Calculated properties

PET-OMat-S (machine-learned potential) run on Mg2NiAu3 (R-3m) (remark: without LO-TO splitting) finished: top zone-centre optical mode = 272 1/cm